{"formula": "C interstitial at the asymmetric Σ23 (5 1̄4 3)/(5̄ 1̄3 6) grain boundary in bcc Mo (40.5° misorientation)", "case": "MLFF-screened site, rank 43 out of 82 counting from the most stable, areal solute concentration 0.66 atoms/nm²", "xc": "r²SCAN + Landauer transport", "remark": "this method missed its lab check on pure metals' clean boundaries", "solute contribution to the specific grain boundary resistance [fΩ m²]": 0.029, "specific resistance [fΩ m²]": 0.956, "average reflection probability R for electrons incident from the (5 1̄4 3) grain [%]": 54.2, "average reflection probability R for electrons incident from the (5̄ 1̄3 6) grain [%]": 53.5, "Landauer G/A [×10¹⁵ S/m²]": 0.5627}
{"formula": "B_i at the Σ3 (111)[11̄0] STGB in CsCl-type NiAl", "case": "with 3.52 solute atoms per square nanometre", "xc": "r²SCAN + Landauer transport", "remark": "this method missed its lab check on pure metals' clean boundaries; may not be converged", "solute contribution to the specific grain boundary resistance [fΩ m²]": 0.16, "specific resistance [fΩ m²]": 0.860, "R̄ [%]": 48.2, "Landauer G/A [×10¹⁵ S/m²]": 0.5603}
{"formula": "interstitial C solute at the asymmetric 53° boundary with planes (12 -10 -2 3) and (-4 -6 10 13) in hcp Ru", "case": "MLFF-screened site, rank 3 out of 123 counting from the most stable, areal solute concentration 0.77 atoms/nm²", "xc": "LAK + Landauer transport", "remark": "the same calculation in r2SCAN missed its lab check on pure metals' clean boundaries", "solute contribution to the specific grain boundary resistance [fΩ m²]": -0.008, "specific resistance [fΩ m²]": 0.787, "averaged electron reflection probability from the (12 -10 -2 3)-oriented grain [%]": 51.9, "averaged electron reflection probability from the (-4 -6 10 13)-oriented grain [%]": 59.2, "Landauer G/A [×10¹⁵ S/m²]": 0.7059}
{"formula": "C at the Σ17 (410)[001] symmetric tilt grain boundary in fcc Cu", "case": "interstitial dopant, areal concentration 3.79×10¹⁸ m⁻²", "xc": "PBEsol + Landauer transport", "remark": "the same calculation in r2SCAN missed its lab check on pure metals' clean boundaries; may not be converged", "solute contribution to the specific grain boundary resistance [fΩ m²]": 0.397, "specific resistance [fΩ m²]": 0.525, "R̄ [%]": 37.5, "Landauer G/A [×10¹⁵ S/m²]": 0.7132}
{"formula": "Σ5 (310)[001] symmetric tilt GB in CsCl-type RuAl with Ni on Al sites", "case": "with 3.55 solute atoms per square nanometre", "xc": "LDA + Landauer transport", "remark": "the same calculation in r2SCAN missed its lab check on pure metals' clean boundaries; what a magnetic solute adds depends strongly on the functional; the functionals differ on the solute's moment; may not be converged; its magnetic state is unsure", "solute contribution to the specific grain boundary resistance [fΩ m²]": 0.080, "specific resistance [fΩ m²]": 2.30, "R̄ [%]": 75.2, "Landauer G/A [×10¹⁵ S/m²]": 0.3264}
{"formula": "C at the asymmetric 52.2° grain boundary (3 -4 0)/(2 -11 10) (Σ75) in fcc Ir", "case": "lowest arrangement found, 5.41 solute atoms per nm²", "xc": "PBEsol + Landauer transport", "remark": "the same calculation in r2SCAN missed its lab check on pure metals' clean boundaries; the solute changed the boundary's structure", "solute contribution to the specific grain boundary resistance [fΩ m²]": 0.12, "specific resistance [fΩ m²]": 0.692, "average reflection probability R for electrons incident from the (3 4̄ 0) grain [%]": 58.9, "average reflection probability R for electrons incident from the (2 1̄1 10) grain [%]": 58.3, "Landauer G/A [×10¹⁵ S/m²]": 0.8463}
{"formula": "fcc-Rh bicrystal with interstitial O at the asymmetric Σ27 (1 4̄ 1)/(1̄1 4̄ 5) interface, 35.4° misorientation", "case": "MLFF-screened site, rank 18 out of 146 counting from the most stable, areal solute concentration 1.09 atoms/nm²", "xc": "r²SCAN + Landauer transport", "remark": "this method missed its lab check on pure metals' clean boundaries", "solute contribution to the specific grain boundary resistance [fΩ m²]": 0.016, "specific resistance [fΩ m²]": 0.461, "average reflection probability R for electrons incident from the (1 4̄ 1) grain [%]": 52.2, "average reflection probability R for electrons incident from the (1̄1 4̄ 5) grain [%]": 51.8, "Landauer G/A [×10¹⁵ S/m²]": 1.129}
{"formula": "Co-for-Ni substitution at the (110) twin boundary of MnP-structure NiSi", "case": "with 2.94 solute atoms per square nanometre", "xc": "r²SCAN + Landauer transport", "remark": "this method missed its lab check on pure metals' clean boundaries; the solute hardly binds there; the solute's site lies off the boundary plane; may not be converged", "solute contribution to the specific grain boundary resistance [fΩ m²]": -0.010, "specific resistance [fΩ m²]": 1.16, "R̄ [%]": 41.3, "Landauer G/A [×10¹⁵ S/m²]": 0.3552}